Simulation summary

Q: What does BLYP give for YNi2Si2 (yttrium nickel silicide) [I4/mmm] (remark: doubtful: it includes the strain energy of another functional's geometry)?
A: The formation energy is -0.69 eV/atom.

Task: estimate the DFT-LDA result for BaSrCuO3 (barium strontium copper oxide) [Imm2].
Answer: formation energy -2.28 eV/atom

Q: What does DFT (PBE) give for Y3AlO6 (yttrium aluminum oxide) [R3]?
A: The formation energy is -3.35 eV/atom.

Q: What does BLYP give for RuPtGeSi [P21]?
A: The formation energy is -0.13 eV/atom.

Task: estimate the SevenNet-l3i5 (machine-learned potential) result for Pb2SnHfO6 [P4mm].
Answer: formation energy -1.98 eV/atom

Task: estimate the DFT (PBEsol) result for NbMo7N8 (niobium molybdenum nitride) [P3m1] (remark: doubtful: it includes the strain energy of another functional's geometry).
Answer: formation energy -0.71 eV/atom

Task: estimate the DFT-LDA result for antiperovskite Sr3PbO [Pm-3m].
Answer: formation energy -1.79 eV/atom

Q: What does SevenNet-l3i5 (machine-learned potential) give for BaSrZr2O6 (barium strontium zirconium oxide) [Pmm2]?
A: The formation energy is -3.21 eV/atom.

Task: estimate the PET-MAD-S 1.6+D3(BJ) (machine-learned potential) result for CdZnS2 [R3m].
Answer: formation energy -0.92 eV/atom

Task: estimate the PW91 result for CdPb3SeTe3 [P4/mmm].
Answer: formation energy -0.40 eV/atom

Q: What does DFT (PBE) give for LiTa3O8 (lithium tantalum oxide) [Pmmn] (remark: doubtful: it includes the strain energy of another functional's geometry)?
A: The formation energy is -2.83 eV/atom.

Q: What does DFT (PBE) give for Mn2P2S3Se3 [R3] (remark: doubtful: it includes the strain energy of another functional's geometry)?
A: The formation energy is -0.31 eV/atom.

Q: What does r2SCAN meta-GGA give for SiZr3O8 [Pmmm]?
A: The formation energy is -3.09 eV/atom.

Q: What does DFT (PBEsol) give for CdPbSe2 (cadmium lead selenide) [P-4m2]?
A: The formation energy is -0.38 eV/atom.

Task: estimate the SevenNet-l3i5 (machine-learned potential) result for WMoFeB2 (tungsten molybdenum iron boride) [Cmmm].
Answer: formation energy -0.42 eV/atom

Q: What does DFT-LDA give for GeTa2C2Sn [P3m1]?
A: The formation energy is 0.39 eV/atom.